Computed values

crystal  space group  system  method  remark  result
ordered Ga0.5Al1.5NP  No. 156  -  r2SCAN  -  volume per atom 15 Å³ per atom
Nb6RuIn  No. 200  neutral Nb_Ru defect, pure-element reservoirs, 32-atom supercell  HSE06  doubtful: it includes the strain energy of another functional's geometry  ΔEf 0.9 eV